Computed values

Formula	Symmetry	Case	Functional	Mean outward relaxation of the nearest neighbours around the defect [Å]	Maximum host-atom displacement [Å]
Cu3Si	C2/m	neutral silicon monovacancy, supercell of 32 atoms	DFT-r2SCAN	0.007	0.090
VCu5Al2	Pmmm	neutral aluminum monovacancy (site 2 of 2), supercell of 32 atoms	DFT-r2SCAN	-0.214	0.234
Ca2PtAl3	P63/mmc	neutral platinum monovacancy, supercell of 36 atoms	DFT-r2SCAN	0.071	0.092
Ti2W3N5	P-6m2	neutral tungsten monovacancy (site 1 of 2), supercell of 40 atoms	DFT-r2SCAN	0.093	0.272
SrZr2Pt2	I4/mmm	neutral Sr vacancy, 25-atom cell	DFT-r2SCAN	-0.022	0.173
CaScSb	P4/nmm	neutral antimony monovacancy, supercell of 24 atoms	DFT-r2SCAN	0.003	0.033
YInSe3	R3c	neutral yttrium monovacancy, supercell of 30 atoms	DFT-HSE06	0.023	2.173
AcOH	R-3m	neutral actinium monovacancy, supercell of 24 atoms	DFT-PBEsol	0.369	0.541
GaAl2As3	P3m1	neutral Al vacancy (site 2 of 2), 24-atom cell	DFT-PBEsol	-0.223	0.315
CaZnAsH	R-3m	neutral As-on-Zn antisite, 56-atom cell	DFT-r2SCAN	1.088	1.088
ordered GaP0.625Sb0.375	R3	neutral phosphorus monovacancy (site 2 of 3), supercell of 32 atoms	DFT-r2SCAN	-0.254	1.231
MoRu4Al3	P4/mmm	neutral ruthenium monovacancy, supercell of 32 atoms	DFT-r2SCAN	-0.048	0.064
La3Rh2CuIn3	P31m	neutral lanthanum on the indium site, supercell of 27 atoms	DFT-r2SCAN	0.076	0.226
Sr2Zn3InAl4	P-4m2	neutral indium on the aluminum site (site 2 of 3), supercell of 30 atoms	DFT-r2SCAN	0.091	0.092
Si6C	R3m	neutral Si-on-C antisite (site 1 of 2), 42-atom cell	DFT-r2SCAN	0.289	0.329
Zr2GaN	R3m	neutral nitrogen monovacancy, supercell of 28 atoms	DFT-r2SCAN	0.044	0.060